First-principles data

The complex formed by S on the C site and vanadium on the Si site in 4H-SiC (4H polytype, charge +1, spin 1, on the quasi-cubic site of C and the quasi-cubic site of Si, about C3v symmetry, nucleus: Si with 4 C at 1.84 to 1.90 Å, 3.16 Å from the atom with the most spin, mean of 6 alike) was studied in HSE06, where its local spin population from Voronoi analysis equals 0.005 electrons, its PAW-sphere s spin population of the atom equals 0.001 electrons and its site-projected net spin of p character (PAW sphere) equals 0.002 electrons. Within HSE06, the complex formed by Lu on the Hf site and Cu in an interstitial position in monoclinic HfO2 (P21/c) (charge -1, spin 1/2, about C1 symmetry, nucleus: Hf with 7 O at 2.03 to 2.28 Å, 4.31 Å from the atom with the most spin) (remark: this charge is never the stable one) is found to have a local spin population from Voronoi analysis of 0.018 electrons, a PAW-sphere s spin population of the atom of 0.001 electrons, a site-projected net spin of p character (PAW sphere) of 0.001 electrons and an atomic d spin population ρd (PAW sphere) of 0.018 electrons.